Computed values

Crystal & Case & Functional & Remark & Result \\
\hline
TiO$_2$(101) (anatase, clean surface) & ordered monolayer of the phosphonic acid C18H39O3P (R-PO(OH)2 → RPO3H* + H*, R = octadecyl, H* on a surface anion) & BEEF-vdW on rev-vdW-DF2 geometries & not checked against measurements; a small difference, which magnifies errors & reaction energy per additional molecule as coverage goes from 2.58 to 3.45 nm⁻² (negative if favourable) -2.7 eV \\
clean (100) surface of TiN & inhibitor layer of 1,3-dimethylimidazol-2-ylidene (bound by IMe → C5H7N2* + ½ H2), surface cell area 1.78 nm² & RPBE//r2SCAN+rVV10 & r2SCAN+rVV10 missed its lab check on layers' densities and losses & ΔE$_{rxn}$ per added molecule, 3.4 → 3.9 nm⁻² 2.38 eV \\
bare monoclinic ZrO$_2$($\bar{1}$11) substrate & ordered monolayer of the thiol C8H18S (R-SH → RS* + H*, R = octyl, H* on a surface anion) & BEEF-vdW on rev-vdW-DF2 geometries & not checked against measurements; a small difference, which magnifies errors; at one density or more, protons moved, so the layer isn't quite the equation's product & reaction energy per additional molecule as coverage goes from 2.25 to 4.51 nm⁻² (negative if favourable) -0.7 eV \\
pristine W(110) & ordered monolayer of the phosphonic acid C6H7O3P (R-PO(OH)2 → RPO3* + H2, R = phenyl) & BEEF-vdW on rev-vdW-DF2 geometries & not checked against measurements; a small difference, which magnifies errors & reaction energy per additional molecule as coverage goes from 3.54 to 4.04 nm⁻² (negative if favourable) -4.0 eV; reaction energy per additional molecule as coverage goes from 4.04 to 4.72 nm⁻² (negative if favourable) -2.3 eV \\
bare monoclinic HfO$_2$(001) substrate & ordered monolayer of the sulfonic acid C18H38O3S (R-SO3H → RSO3* + H*, R = octadecyl, H* on a surface anion) & r2SCAN+rVV10 on rev-vdW-DF2 geometries & not checked against measurements; a small difference, which magnifies errors; at one density or more, includes a rearrangement of the surface & reaction energy per additional molecule as coverage goes from 2.53 to 3.79 nm⁻² (negative if favourable) -4.7 eV \\
4H-SiC(0001), with one OH on each top Si atom & ordered monolayer of the silanetriol C12H28O3Si (O-H* + R-Si(OH)3 → O-Si(OH)2R* + H2O, R = dodecyl) & r2SCAN+rVV10 on rev-vdW-DF2 geometries & not checked against measurements; on the hexagonally stacked one of this polytype's two terraces; the silanes aren't cross-linked; a small difference, which magnifies errors & reaction energy per additional molecule as coverage goes from 3.49 to 4.07 nm⁻² (negative if favourable) -1.8 eV; reaction energy per additional molecule as coverage goes from 4.07 to 4.88 nm⁻² (negative if favourable) 2.0 eV \\
bare Pt(111) & inhibitor layer of bis(dimethylamino)dimethylsilane (bound by SiMe2(NMe2)2 → SiC6H17N2* + ½ H2), 1.67 nm² cell & rev-vdW-DF2//r2SCAN+rVV10 & r2SCAN+rVV10 missed its lab check on layers' densities and losses & ΔE$_{rxn}$ per added molecule, 0 → 0.6 nm⁻² -1.73 eV \\
pristine Ir(111) & ordered monolayer of the phosphonic acid C12H27O3P (R-PO(OH)2 → RPO3H* + ½ H2, R = dodecyl) & rev-vdW-DF2 & not checked against measurements; a thicker slab probably binds a little more strongly; a small difference, which magnifies errors & reaction energy per additional molecule as coverage goes from 3.93 to 4.49 nm⁻² (negative if favourable) -1.6 eV; reaction energy per additional molecule as coverage goes from 4.49 to 5.24 nm⁻² (negative if favourable) -1.9 eV \\
Cu$_2$O(100) with 5.6 bridging OH/nm² (model of native copper oxide) & inhibitor layer of (dimethylamino)trimethylsilane (bound by SiMe3(NMe2) + H* → SiC3H9* + C2H7N), surface cell area 1.43 nm² & optB88-vdW//r2SCAN+rVV10 & r2SCAN+rVV10 missed its lab check on layers' densities and losses & ΔE$_{rxn}$ per added molecule, 0 → 0.7 nm⁻² -1.04 eV; ΔE$_{rxn}$ per added molecule, 0.7 → 1.4 nm⁻² -1.09 eV; ΔE$_{rxn}$ per added molecule, 1.4 → 2.1 nm⁻² -0.93 eV; ΔE$_{rxn}$ per added molecule, 2.1 → 2.8 nm⁻² -0.87 eV; ΔE$_{rxn}$ per added molecule, 2.8 → 3.5 nm⁻² 1.07 eV \\
amorphous Si$_3$N$_4$ with surface densities of 4.3 NH$_2$ and 4.3 NH per nm² & inhibitor layer of phenol (bound by phenol → C6H5O* + H*, opening a bond of the surface), surface cell area 1.16 nm² & ωB97M-V//r2SCAN+rVV10 & r2SCAN+rVV10 missed its lab check on layers' densities and losses; one patch of a glass that a learned potential made; sensitive to the site; the slab has a lower form & ΔE$_{rxn}$ per added molecule, 0 → 0.9 nm⁻² -1.92 eV; ΔE$_{rxn}$ per added molecule, 0.9 → 1.7 nm⁻² -1.88 eV; ΔE$_{rxn}$ per added molecule, 1.7 → 2.6 nm⁻² -1.23 eV \\
OH-terminated amorphous SiO$_2$ (4.1 OH nm⁻²) & inhibitor layer of 1-hexyne (bound by BuCCH + H* → C6H11*), surface cell area 1.45 nm² & optB88-vdW//r2SCAN+rVV10 & r2SCAN+rVV10 missed its lab check on layers' densities and losses; one patch of a glass that a learned potential made; the slab has a lower form; this layer may not form & ΔE$_{rxn}$ per added molecule, 0 → 0.7 nm⁻² -2.04 eV; ΔE$_{rxn}$ per added molecule, 0.7 → 1.4 nm⁻² -1.58 eV; ΔE$_{rxn}$ per added molecule, 1.4 → 2.1 nm⁻² -1.93 eV; ΔE$_{rxn}$ per added molecule, 2.1 → 2.8 nm⁻² -1.76 eV; ΔE$_{rxn}$ per added molecule, 2.8 → 3.4 nm⁻² -1.66 eV; ΔE$_{rxn}$ per added molecule, 3.4 → 4.1 nm⁻² -1.19 eV \\
pristine Cu(111) & ordered monolayer of the alcohol C12H26O (R-OH → RO* + ½ H2, R = dodecyl) & rev-vdW-DF2 & not checked against measurements; a small difference, which magnifies errors & reaction energy per additional molecule as coverage goes from 3.64 to 4.55 nm⁻² (negative if favourable) -1.1 eV; reaction energy per additional molecule as coverage goes from 4.55 to 5.21 nm⁻² (negative if favourable) -0.4 eV \\
bare Mo(110) surface & inhibitor layer of HCOOH (bound by HCOOH → CHO2* + ½ H2), surface cell area 1.54 nm² & rev-vdW-DF2//r2SCAN+rVV10 & r2SCAN+rVV10 missed its lab check on layers' densities and losses; the full layer is bonded otherwise than a lone molecule & ΔE$_{rxn}$ per added molecule, 6.5 → 7.2 nm⁻² -1.89 eV \\
bare Ru(0001) surface & inhibitor layer of ethanol (bound by EtOH → C2H5O* + ½ H2), surface cell area 1.57 nm² & optB88-vdW//r2SCAN+rVV10 & r2SCAN+rVV10 missed its lab check on layers' densities and losses & ΔE$_{rxn}$ per added molecule, 0 → 0.6 nm⁻² -1.08 eV; ΔE$_{rxn}$ per added molecule, 0.6 → 1.3 nm⁻² -0.98 eV; ΔE$_{rxn}$ per added molecule, 1.3 → 1.9 nm⁻² -0.96 eV; ΔE$_{rxn}$ per added molecule, 1.9 → 2.5 nm⁻² -0.95 eV; ΔE$_{rxn}$ per added molecule, 2.5 → 3.8 nm⁻² -0.88 eV; ΔE$_{rxn}$ per added molecule, 3.8 → 4.4 nm⁻² -0.91 eV \\
OH-terminated amorphous Al$_2$O$_3$ (7.2 OH nm⁻²) & inhibitor layer of 1,2,4-triazole (bound by triazole + OH* → C2H2N3* + H2O), surface cell area 1.11 nm² & r2SCAN+rVV10 & this method missed its lab check on layers' densities and losses; one patch of a glass that a learned potential made; sensitive to the site; some protons have moved; the slab has a lower form & ΔE$_{rxn}$ per added molecule, 0 → 0.9 nm⁻² -0.58 eV; ΔE$_{rxn}$ per added molecule, 0.9 → 1.8 nm⁻² -0.49 eV \\
bare wurtzite ZnO(10-10) & ordered monolayer of the phosphonic acid C12H27O3P (R-PO(OH)2 → RPO3H* + H*, R = dodecyl, H* on a surface anion) & BEEF-vdW on rev-vdW-DF2 geometries & not checked against measurements; a small difference, which magnifies errors; at one density or more, a proton has passed between the heads, so the equation gives their average form; at one density or more, protons moved, so the layer isn't quite the equation's product & reaction energy per additional molecule as coverage goes from 2.98 to 3.98 nm⁻² (negative if favourable) -2.6 eV \\